{"formula": "monoclinic HfO2 (-111) slab, initially bare and then modified by exchanging O for 2 Cl (3.1 per nm²)", "case": "recoil ejection of Hf from the surface, kick along the outward normal to the Hf atom, which has 5 Hf-O and 1 Hf-Cl bonds to the surface and lies 2.63 Å below the highest atom, 1.31 nm² cell at 0 K, one trajectory after a recoil of 22.56 eV, the departing fragment being the kicked atoms with any ligands that hung on them, less any that have broken away", "xc": "r2SCAN molecular dynamics", "remark": "may be off, as the trajectory didn't conserve energy well", "surface-normal kinetic energy of the escaping fragment at 10.41 fs [eV]": 20.64, "surface-normal kinetic energy of the escaping fragment at 22.27 fs [eV]": 17.08, "surface-normal kinetic energy of the escaping fragment at 35.43 fs [eV]": 13.46, "surface-normal kinetic energy of the escaping fragment at 47.62 fs [eV]": 10.56, "surface-normal kinetic energy of the escaping fragment at 64.22 fs [eV]": 7.11, "surface-normal kinetic energy of the escaping fragment at 85.56 fs [eV]": 4.20}